DFT results

Ti3WAl8 (space group Amm2)
functional: SevenNet-0 (machine-learned potential)
compression modulus: 105 GPa

Ga5AlN6 (space group P3m1, No. 156)
functional: TASK
calculated direct band gap: 3.416 eV

HfSnO4 (space group I41/a, No. 88)
functional: MS2
remark: doubtful
direction-averaged hole mass mh (harmonic mean): 2.000 m0

K2CdHgCl6 (space group P4/mmm, No. 123), at 1.5 GPa
functional: DFT-PBEsol
lattice parameter a: 5.125 Å
lattice parameter c: 10.28 Å
density ρ: 3.713 g/cm³
average distance from each atom to its closest neighbor: 2.760 Å
min. Hg–1NN distance: 2.563 Å
longest Hg bond length in the first coordination shell: 2.607 Å

Hf3Zr2S3Se7 (space group P3m1, No. 156)
functional: MACE-MPA-0+D3(BJ) (machine-learned potential)
volume: 23.5 Å^3/atom

B2NP (space group P3m1, No. 156)
functional: DFT (r2SCAN)
formation energy from the elements: -0.29 eV per atom

Ba2RuTaO6 (space group P4/mmm, No. 123)
functional: DFT-PBEsol
near-Fermi-level density of states (DOS, window half-width ≈ 0.2 eV): 0.306 states/eV per atom
spin polarisation of the electronic states near the Fermi level: -27.22 %
largest atomic spin magnetic moment: 0.712 Bohr magnetons

cubic perovskite SrNbO3 (space group Pm-3m)
functional: r2SCAN+rVV10
near-Fermi-level density of states (DOS, window half-width ≈ 0.2 eV): 0.244 states/eV per atom

Ga4P3As (space group Cm), -3% uniaxial strain along [010]
functional: SCAN
electron effective mass m*: 0.19 m0

Na2MgZnAs2 (space group P-4m2, No. 115)
functional: DFT (LDA)
second-order elastic constant C13: 22.39 GPa
second-order elastic constant C33: 76.60 GPa
second-order elastic constant C44: 21.32 GPa

InAl3N4 (space group Cm), +3% uniaxial strain along [010], other dimensions held
functional: DFT-PBEsol
direction-averaged hole mass mh (harmonic mean): 1.329 m0
strain energy per atom: 9.807 meV per atom
uniaxial tensile stress (negative in compression): 8.989 GPa

BiSbSeTe2 (space group R3m)
functional: DFT (LDA)
lowest ω_opt(Γ) (< 0 if imaginary): 47.48 cm-1

palmierite-type Sr3P2O8, -0.8% biaxial strain in the (0001) plane
functional: DFT (LDA)
static εr: 16.9

Mg3Zn4O7 (space group R3m), R3m order with 43% unlike pairs
functional: DFT-PBE
formation energy from the elements: -1.95 eV per atom

InGa3Al2N6 (space group Cm, No. 8), +2% uniaxial strain along [010], other dimensions held
functional: PET-OMAD-S+D3(BJ) (machine-learned potential)
strain energy per atom: 4.427 meV per atom
uniaxial tensile stress (negative in compression): 6.082 GPa

Co4InBi (space group P-6m2, No. 187)
functional: DFT-PBEsol
lattice parameter a: 4.318 Å
lattice parameter c: 5.199 Å
density ρ: 11.07 g/cm³
average distance from each atom to its closest neighbor: 2.472 Å
min. Co–1NN distance: 2.432 Å
longest Co bond length in the first coordination shell: 2.851 Å